Computed values

compound & space group & case & method & ionization energy [eV] \\
\hline
tetragonal GaPO$_4$ & I$\bar{4}$ & (1 0 0) slab, t$_{film}$ = 4.9 Å & PBE & 8.19 \\
tetragonal ScAlN$_2$ & P4/mmm & (1 1 0) slab, t$_{film}$ = 19.3 Å & PBEsol & 3.66 \\
hexagonal LiCaP & P$\bar{6}$2m & (10$\bar{1}$0) slab, t$_{film}$ = 6.0 Å & LDA & 3.29 \\
SnSb2Te4 & R-3m & sheet, 1 layer & r²SCAN+rVV10 & 4.98 \\
tetragonal InGa$_4$As$_5$ & I$\bar{4}$ & (1 0 0) slab, t$_{film}$ = 9.1 Å & HSE06 & 5.28 \\
trigonal MgGeN$_2$ & P3m1 & (11$\bar{2}$0) slab, t$_{film}$ = 16.0 Å & PBEsol & 4.65 \\
Bi$_2$Sb$_2$SeTe$_5$ & - & nanosheet & PBE & 5.15 \\
rhombohedral GeSiCSn & R3m & (11$\bar{2}$0) slab, t$_{film}$ = 3.7 Å & PBEsol & 4.95 \\